According to LDA, Ca5Pd2 (C2/c) has a calculated band gap Eg of 0.00 eV.

According to PBEsol, a (001) film of CaPdIn₂ (slab thickness of about 8 Å) has a mean density of states in a window of roughly ±0.2 eV centred on EF of 0.689 states/eV per atom.

At the PET-OMAD-S (machine-learned potential) level, Ca3RhGa3Ge2 (P-62m) shows a polycrystalline shear modulus in the Voigt-Reuss-Hill approximation of 45.14 GPa, a VRH Young's modulus of 111.0 GPa, a second-order elastic constant C11 of 112.1 GPa, a second-order elastic constant C12 of 32.37 GPa, a second-order elastic constant C13 of 51.26 GPa and a second-order elastic constant C33 of 127.5 GPa.

According to HSE12s, the (110) cubic TiVRuSn surface (F4̄3m) (4.4 Å thick) has a mean density of states in a window of roughly ±0.2 eV centred on EF of 0.310 states/eV per atom, a spin polarisation near the Fermi level of 25.60 % and a largest local magnetic moment (spin contribution) of 2.612 Bohr magnetons.

According to r2SCAN, a neutral C monovacancy (V(C)) in tetragonal CrFe₂GaC (P4/mmm) (30-atom host supercell, chemical potentials taken from the elemental phases) has a formation energy E_f of 0.09 eV.

At the r2SCAN level, an In atom occupying a Ge lattice site (In(Ge)) in tetragonal SnGe₂As₄ (P4̄2m) (1 out of 8) (remark: doubtful) shows a substitution energy E_sub of -0.05 eV.

According to r2SCAN, the (110) tetragonal Rh₅NiAl₄ surface (P4/mmm) (8.4 Å thick) has a work function φ of 4.79 eV.

According to N12, tetragonal Ta₂CoNi₅Al₄ (I4/mmm) has a cell volume per atom of 12.3 Å³/atom.

According to r2SCAN+D3(BJ)-ATM, a neutral Br monovacancy (V(Br)) in tetragonal Cs₂Rb₂OBr₂ (I4/mmm) (35-atom simulation cell) has a M_tot per cell of 1 Bohr magnetons and a largest local magnetic moment (spin contribution) of 0.013 Bohr magnetons.

According to BEEF-vdW, a neutral Ga interstitial (Gaᵢ) in hexagonal HfCo₂Ga (P6₃/mmc) (32-atom simulation cell) has a spin polarisation near the Fermi level of -18.12 % and a largest local magnetic moment (spin contribution) of 0.820 Bohr magnetons.

At the HISS level, the (010) orthorhombic ordered InAs₀.₄Sb₀.₆ surface (Imm2) (11.2 Å thick) (remark: doubtful: it includes the strain energy of another functional's geometry) shows an E_surf of 0.48 J m⁻².

According to HSE06, a neutral P monovacancy (V(P)) (site 4 of 4) in rhombohedral InAl₄P₄Sb (R3m) (40-atom simulation cell) (remark: doubtful) has a M_tot per cell of 0.500 Bohr magnetons and a largest local magnetic moment (spin contribution) of 0.095 Bohr magnetons.

According to PET-OMAD-S (machine-learned potential), Pt3Ag5 (P4/mmm) has a lowest optical-branch frequency at the BZ center (negative for an imaginary mode) of 39.06 cm⁻¹.

At the HSE06 level, the (010) orthorhombic Hg₂Zn₃Se₄Te surface (Imm2) (4.2 Å thick) shows an ionization potential of 5.27 eV.

According to PBEsol, orthorhombic Sr₂Sn₂Bi (Cmmm) has a lowest optical-branch frequency at the BZ center (negative for an imaginary mode) of 17.96 cm⁻¹.

At the HSE03+SOC level, the (001) monoclinic AuCuSeS₃ surface (P2₁/m) (7.6 Å thick) shows a calculated minimum direct band gap of 1.718 eV.